Computed values

Formula & Space group & System & experiment & Method & Remark & Result \\
\hline
Mo2STe3 & P-6m2 & neutral S-on-Mo antisite (site 2 of 3), 36 atoms per supercell & - & HSE & doubtful & net spin moment of the cell 0.500 μB; largest spin moment on one atom 0.270 μB \\
wolframite indium tantalate & P2/c & - & - & DD-RSH-CAM & - & calculated widest gap near the Fermi level 6.498 eV; calculated gap between filled and empty levels 6.498 eV \\
Rb2LiTiCl6 & P-3m1 & - & - & HSE & - & volume 27.0 Å³/atom \\
Al2SiSe & I-42d & - & - & HSE & - & calculated widest gap near the Fermi level 1.779 eV; calculated gap between filled and empty levels 1.779 eV \\
TaCr3S8 & R-3m & - & - & PBEsol+DMFT & - & largest lasting moment of a d shell in the paramagnet 2.677 μB; largest instantaneous moment of a d shell 3.024 μB \\
Hf3SiN (110) & Cmcm & slab thickness = 12.9 Å & - & HSE & - & calculated band gap 0.00 eV \\
YIrGa (001) & Pnma & slab thickness = 7.7 Å & - & r²SCAN & - & density of states within about 0.2 eV of the Fermi level 0.825 states/eV per atom \\
MgCd5Te6 (010) & Cm & slab thickness = 6.9 Å & - & BLYP & - & ionization energy 5.14 eV \\
VPt3S8 & P-3m1 & Nb substituting for Pt (site 1 of 2), 1 in 9 & - & r²SCAN & doubtful: the run may have ended in a false, metastable or unconverged electronic or spin state & spin polarisation near the Fermi level 29.32 %; net spin moment of the cell 2.431 μB \\
Li2HgBr4 & P-42m & neutral Li vacancy, 28-atom cell, from the pure elements & - & HSE & doubtful: it includes the strain energy of another functional's geometry & defect formation energy 4.79 eV \\
Li3TbBi2 & P-3m1 & - & - & GGA-PBEsol & - & net moment 0.97 μB/atom \\
YScCu2Ga2 & P-3m1 & - & - & PET-MAD-S 1.6 (machine-learned potential) & - & volume 17.8 Å³/atom \\
SrY3In4 & P4/mmm & neutral Y-on-Sr antisite, 32-atom cell & - & r²SCAN & - & mean outward shift of the defect site's first shell of neighbours -0.068 Å; largest shift of a host atom 0.068 Å \\
Na4MgZnCl4Br4 & Immm & - & - & WC & doubtful: it includes the strain energy of another functional's geometry & energy of mixing from Na2MgCl2Br2 and Na2ZnCl2Br2 in the Cmmm structure 0.659 meV/atom \\
BaInGe & P3m1 & (11-20) surface, 11.4 Å film & - & HSE & - & calculated band gap 0.00 eV \\
BeZnS2 & Pna21 & - & - & r2SCAN+D3(BJ) & - & calculated widest gap near the Fermi level 4.027 eV; calculated gap between filled and empty levels 4.027 eV \\
Ca2IrPt3Si4 & P-4m2 & neutral vacant Si site (site 2 of 3), 30 atoms per supercell & - & HSE & - & density of states within about 0.4 eV of the Fermi level 0.314 states/eV per atom \\
WMo2STe5 & Cm & - & - & r2SCAN+rVV10 & - & mean distance from Te to its 3 nearest neighbours 2.721 Å \\
NpCuPO & P4/nmm & - & - & GGA-PBEsol & - & net moment 0.76 μB/atom \\
MgHfCuZn & F-43m & - & - & r²SCAN & - & lattice constant a 6.389 Å; density 8.447 g/cm³; mean distance to the nearest neighbour 2.767 Å; shortest distance between two atoms 2.767 Å \\
Ta3Mo5 (100) & I4/mmm & slab thickness = 9.0 Å & - & r²SCAN & - & surface energy 2.95 J/m2 \\
HfRuPdGa (100) & I-4m2 & slab thickness = 4.2 Å & - & PET-OMAD-S (machine-learned potential) & - & surface energy 1.71 J/m2 \\
tin diselenide & R-3m & ultrathin sheet, 5-layer-thick film & bulk SnSe2 (CdI2 type (C6), P-3m1): smallest direct gap = 1.62 eV (direct transition, optical absorption) & HSE06+D3 & - & calculated smallest direct gap 1.531 eV \\
InMnI3 & - & film with its surfaces parallel to the (110) planes, ca. 8 Å thick, in the ordered crystal's own setting, outermost I sites occupied by Br & - & r²SCAN & - & ionization energy 5.96 eV \\
MgAuCu2 (100) & I4/mmm & slab thickness = 5.8 Å & - & r²SCAN & - & density of states within about 0.2 eV of the Fermi level 0.329 states/eV per atom \\
NbAs2 & C2/m & Fe substituting for As (8-fold site), 1 in 24 & - & TM & - & net spin moment of the cell 1.001 μB; largest spin moment on one atom 2.413 μB \\
hcp aluminum (10-11) & - & slab thickness = 19.6 Å & Al (fcc, Fm-3m): mean surface energy = 1.169 J/m² (polycrystal, ultrasonic measurement) & HSEsol & doubtful: it includes the strain energy of another functional's geometry & surface energy 0.97 J/m2 \\
Mg2Pd5Al (100) & Pbam & slab thickness = 5.4 Å & - & vdW-DF2 & doubtful: it includes the strain energy of another functional's geometry & surface energy 1.12 J/m2 \\
Mg2Ir3Zn3 & Amm2 & - & - & HSE & - & density of states within about 0.2 eV of the Fermi level 0.298 states/eV per atom \\
TlInF3 & C2/m & (010) surface, 8.7 Å film & - & r2SCAN+SOC & doubtful: it includes the strain energy of another functional's geometry & surface energy 0.31 J/m2 \\
Zr6Co4AgAu & I4/mmm & - & - & MS2 & doubtful: it includes the strain energy of another functional's geometry & energy of mixing from Zr3Co2Au and Zr3Co2Ag in the P4/mmm structure 66.26 meV/atom \\
Ti4MoNi & P4/mmm & - & - & EAM (force field) & - & bulk modulus 132 GPa \\